Computed values

InGa₃As₂Sb₂ [R3m]; DFT (LDA); formation energy -0.16 eV per atom
Mo₄Rh [R3̄m]; MACE-MPA-0 (machine-learned potential); formation energy 0.09 eV per atom
Ta₃VPt₄Al₄ [P4̄3m]; PET-OMat-S (machine-learned potential); formation energy -0.65 eV per atom
AgCuCdSnS₄ [I4̄]; rev-vdW-DF2 (remark: doubtful: it includes the strain energy of another functional's geometry); formation energy -0.45 eV per atom
Al2TeSeAt2 [P-1]; PET-MAD-S 1.6+D3(BJ) (machine-learned potential); formation energy -0.73 eV per atom
Hf₂Zr₂P [P3̄m1]; hybrid DFT (HSE06); formation energy -0.49 eV per atom
CaCuPN [P4/nmm]; DFT (r2SCAN); formation energy -0.86 eV per atom
CdAsP [I2₁2₁2₁]; hybrid DFT (HSE06); formation energy -0.15 eV per atom
CdHg6S7 [R3m]; AM05 (remark: doubtful: it includes the strain energy of another functional's geometry); formation energy -0.29 eV per atom
Ba₂Al₄Si₃Ge [P4̄m2]; PET-MAD-S 1.6 (machine-learned potential); formation energy -0.31 eV per atom
MgLa₂SiO₆ [I4/m]; r2SCAN+D3(BJ)-ATM (remark: doubtful: it includes the strain energy of another functional's geometry); formation energy -3.49 eV per atom
Rb2Sc2F4Br3Cl [I4mm]; DFT (LDA); formation energy -3.17 eV per atom
SnSi₃Ge₄ [P3m1]; DFT-PBEsol; formation energy 0.07 eV per atom
ScZn₃AlO₆ [R3m]; DFT (LDA); formation energy -2.61 eV per atom
NaBaSF [P4/nmm]; PET-MAD-S 1.6 (machine-learned potential); formation energy -2.68 eV per atom
Y₂ZnGeO₆ [R3]; optB86b-vdW; formation energy -2.78 eV per atom
Cd₂GeSiBi₄ [I4̄]; r2SCAN+D3(BJ) (remark: doubtful: it includes the strain energy of another functional's geometry); formation energy 0.21 eV per atom
VRuPtAu [Pmmm]; OFR2 (remark: doubtful); formation energy -0.12 eV per atom
Sr₂Ni₃ [P3̄m1]; PET-OMat-S (machine-learned potential); formation energy -0.08 eV per atom
Sr₈PtAu [C2/m]; PET-OMat-S (machine-learned potential); formation energy -0.38 eV per atom
NaRhS₂ [R3̄m]; DFT (LDA) (remark: doubtful: it includes the strain energy of another functional's geometry); formation energy -0.67 eV per atom
YCoSi [P4/nmm]; OFR2; formation energy -0.78 eV per atom
TaV₂Ga [P4/mmm]; r2SCAN+rVV10; formation energy -0.19 eV per atom
ZrCu₂ [Cmcm]; DFT (r2SCAN); formation energy -0.04 eV per atom
W₁₀CuAg [Immm]; hybrid DFT (HSE06); formation energy 0.44 eV per atom
Ba₂InAsO₆ [Fm3̄m]; hybrid DFT (HSE06); formation energy -2.08 eV per atom
B₃N₂Sb [P4̄m2]; DFT (LDA); formation energy -0.26 eV per atom
V₄InC₂Sb [P6̄m2]; SevenNet-0 (machine-learned potential); formation energy -0.36 eV per atom
Zn₂Ga₃AlO₈ [R3̄m]; WC (remark: doubtful: it includes the strain energy of another functional's geometry); formation energy -2.19 eV per atom
Zr3Hf2NbN6 [P3m1]; vdW-DF3-opt1 (remark: doubtful: it includes the strain energy of another functional's geometry); formation energy -1.91 eV per atom
Al4GeSiO10 [Amm2]; DFT (r2SCAN); formation energy -2.90 eV per atom
VWAgPt [Pmmm]; DFT-PBEsol; formation energy 0.13 eV per atom